Computed values

r2SCAN on r2SCAN+rVV10 geometries gives a surface Co atom (bonded to 9 Co, and to Al of the adsorbate; level with the adsorbate-free surface's top heavy atom; one of 3 alike) beside the adsorbed product of the step AlMe3 → AlMe2* + Me* on bare Co(0001) slab (at a coverage of 1.19/nm²) (remark: the product may have lower forms) a Q_Bader of Co (ground state) of -0.33 e, an atoms-in-molecules (AIM) charge on Co with the core vacancy present and its charge counted of -0.35 e, a spin magnetic moment localised on the cobalt site in the ground state (GS) of 1.73 μ_B, a Co atomic spin moment (core-hole state) of 0.43 μ_B and a difference between the highest and lowest initial-state Co 2p3/2 shifts of like atoms of 0.09 eV.